Simulation summary

According to DFT-r2SCAN, Y2Ni2Ga (C2/c) has an average partial charge on yttrium by Bader partitioning of 1.53 e, an average partial charge on nickel by Bader partitioning of -1.13 e and an average partial charge on gallium by Bader partitioning of -0.80 e.
According to r2SCAN+U+rVV10, KPbVBr6 (P-31c) has an average partial charge on potassium by Bader partitioning of 0.85 e, an average partial charge on lead by Bader partitioning of 1.22 e, an average partial charge on vanadium by Bader partitioning of 1.65 e and an average partial charge on bromine by Bader partitioning of -0.62 e.
At the DFT-r2SCAN level, VNi14As (P4/mmm) shows an average partial charge on vanadium by Bader partitioning of 1.12 e, an average partial charge on nickel by Bader partitioning of -0.07 e and an average partial charge on arsenic by Bader partitioning of -0.16 e.
According to DFT-r2SCAN, TiMo3 (Immm) has an average partial charge on titanium by Bader partitioning of 1.19 e and an average partial charge on molybdenum by Bader partitioning of -0.40 e.
At the r2SCAN+rVV10 level, Fr6IBr5 (C2/m) shows an average partial charge on francium by Bader partitioning of 0.84 e, an average partial charge on iodine by Bader partitioning of -0.81 e and an average partial charge on bromine by Bader partitioning of -0.84 e.
At the DFT-r2SCAN level, Sc2Pt4GaGe (Amm2) shows an average partial charge on scandium by Bader partitioning of 1.71 e, an average partial charge on platinum by Bader partitioning of -1.06 e, an average partial charge on gallium by Bader partitioning of 0.50 e and an average partial charge on germanium by Bader partitioning of 0.33 e.
At the DFT-r2SCAN level, Ba2Au6ZnSn (C2/m) shows an average partial charge on barium by Bader partitioning of 1.42 e, an average partial charge on gold by Bader partitioning of -0.65 e, an average partial charge on zinc by Bader partitioning of 0.49 e and an average partial charge on tin by Bader partitioning of 0.54 e.
At the r2SCAN+rVV10 level, C4H10N4Na2O7 (P-1) shows an average partial charge on sodium by Bader partitioning of 0.90 e, an average partial charge on carbon by Bader partitioning of 0.40 e, an average partial charge on oxygen by Bader partitioning of -0.93 e, an average partial charge on nitrogen by Bader partitioning of 0.05 e and an average partial charge on hydrogen by Bader partitioning of 0.29 e.
According to DFT-r2SCAN, ScPt5Al (P4/mmm) has an average partial charge on scandium by Bader partitioning of 1.72 e, an average partial charge on platinum by Bader partitioning of -0.79 e and an average partial charge on aluminum by Bader partitioning of 2.23 e.
At the r2SCAN+rVV10 level, KAg3VSe4 (P-43m) shows an average partial charge on potassium by Bader partitioning of 0.84 e, an average partial charge on silver by Bader partitioning of 0.29 e, an average partial charge on vanadium by Bader partitioning of 1.40 e and an average partial charge on selenium by Bader partitioning of -0.78 e.
At the DFT-r2SCAN level, Chevrel-phase TlMo6Se8 shows an average partial charge on thallium by Bader partitioning of 0.65 e, an average partial charge on molybdenum by Bader partitioning of 0.87 e and an average partial charge on selenium by Bader partitioning of -0.73 e.
At the r2SCAN+rVV10 level, C14H22O4 (P21) shows an average partial charge on carbon by Bader partitioning of 0.28 e, an average partial charge on hydrogen by Bader partitioning of 0.02 e and an average partial charge on oxygen by Bader partitioning of -1.11 e.
According to DFT-r2SCAN, Zr2Fe2Co15 (R-3m) has an average partial charge on zirconium by Bader partitioning of 1.69 e, an average partial charge on iron by Bader partitioning of 0.25 e and an average partial charge on cobalt by Bader partitioning of -0.26 e.
According to DFT-r2SCAN, Y2Si9B36C (Cm) has an average partial charge on yttrium by Bader partitioning of 1.90 e, an average partial charge on silicon by Bader partitioning of 1.15 e, an average partial charge on boron by Bader partitioning of -0.32 e and an average partial charge on carbon by Bader partitioning of -2.49 e.
At the DFT-r2SCAN level, Nb6FeSn (Pm-3) shows an average partial charge on niobium by Bader partitioning of 0.29 e, an average partial charge on iron by Bader partitioning of -0.67 e and an average partial charge on tin by Bader partitioning of -1.06 e.
At the DFT-r2SCAN level, Ni2PdSi2 (C2/m) shows an average partial charge on nickel by Bader partitioning of -0.30 e, an average partial charge on palladium by Bader partitioning of -0.39 e and an average partial charge on silicon by Bader partitioning of 0.50 e.
According to DFT-r2SCAN, Mn2Fe5SiB2 (P4/mbm) has an average partial charge on manganese by Bader partitioning of 0.76 e, an average partial charge on iron by Bader partitioning of -0.07 e, an average partial charge on silicon by Bader partitioning of 0.11 e and an average partial charge on boron by Bader partitioning of -0.64 e.
At the r2SCAN+rVV10 level, Y6ZnTe2 (Pnma) shows an average partial charge on yttrium by Bader partitioning of 0.95 e, an average partial charge on zinc by Bader partitioning of -2.36 e and an average partial charge on tellurium by Bader partitioning of -1.68 e.
According to r2SCAN+rVV10, Hg2GaBr (P21/m) has an average partial charge on mercury by Bader partitioning of 0.00 e, an average partial charge on gallium by Bader partitioning of 0.64 e and an average partial charge on bromine by Bader partitioning of -0.63 e.
According to DFT-r2SCAN, Cu2PdGeS4 (I-42m) has an average partial charge on copper by Bader partitioning of 0.60 e, an average partial charge on palladium by Bader partitioning of 0.32 e, an average partial charge on germanium by Bader partitioning of 1.33 e and an average partial charge on sulfur by Bader partitioning of -0.71 e.
According to DFT-r2SCAN, Ca16PdAl12 (Cm) has an average partial charge on calcium by Bader partitioning of 1.09 e, an average partial charge on palladium by Bader partitioning of -2.33 e and an average partial charge on aluminum by Bader partitioning of -1.25 e.
According to DFT-r2SCAN, Bi2PtIrO8 (P2/m) has an average partial charge on bismuth by Bader partitioning of 2.17 e, an average partial charge on platinum by Bader partitioning of 1.65 e, an average partial charge on iridium by Bader partitioning of 2.02 e and an average partial charge on oxygen by Bader partitioning of -1.00 e.
At the DFT-r2SCAN level, HfPdPt (I4mm) shows an average partial charge on hafnium by Bader partitioning of 1.87 e, an average partial charge on palladium by Bader partitioning of -0.70 e and an average partial charge on platinum by Bader partitioning of -1.17 e.
At the DFT-r2SCAN level, Au2Al (Pnma) shows an average partial charge on gold by Bader partitioning of -0.99 e and an average partial charge on aluminum by Bader partitioning of 1.98 e.
According to DFT-r2SCAN, Cu2AuGa (I-4m2) has an average partial charge on copper by Bader partitioning of 0.13 e, an average partial charge on gold by Bader partitioning of -0.75 e and an average partial charge on gallium by Bader partitioning of 0.48 e.
According to DFT-r2SCAN, NbMnRuIr (F-43m) has an average partial charge on niobium by Bader partitioning of 1.44 e, an average partial charge on manganese by Bader partitioning of 0.79 e, an average partial charge on ruthenium by Bader partitioning of -0.75 e and an average partial charge on iridium by Bader partitioning of -1.49 e.
At the DFT-r2SCAN level, Hf10Si7 (P-31m) shows an average partial charge on hafnium by Bader partitioning of 1.25 e and an average partial charge on silicon by Bader partitioning of -1.78 e.
According to DFT-r2SCAN, Mg3Pd (P63/mmc) has an average partial charge on magnesium by Bader partitioning of 1.41 e and an average partial charge on palladium by Bader partitioning of -4.23 e.
According to DFT-r2SCAN, Ba3SrRe2N6 (P-3m1) has an average partial charge on barium by Bader partitioning of 1.50 e, an average partial charge on strontium by Bader partitioning of 1.57 e, an average partial charge on rhenium by Bader partitioning of 1.36 e and an average partial charge on nitrogen by Bader partitioning of -1.46 e.
At the DFT-r2SCAN level, Sc5In2 (R-3m) shows an average partial charge on scandium by Bader partitioning of 0.85 e and an average partial charge on indium by Bader partitioning of -2.13 e.
According to DFT-r2SCAN, Mn2RhZn (F-43m) has an average partial charge on manganese by Bader partitioning of 0.51 e, an average partial charge on rhodium by Bader partitioning of -1.08 e and an average partial charge on zinc by Bader partitioning of 0.05 e.
According to DFT-r2SCAN, K2Hf(IO3)6 (R-3) has an average partial charge on potassium by Bader partitioning of 0.90 e, an average partial charge on hafnium by Bader partitioning of 2.78 e, an average partial charge on iodine by Bader partitioning of 2.72 e and an average partial charge on oxygen by Bader partitioning of -1.16 e.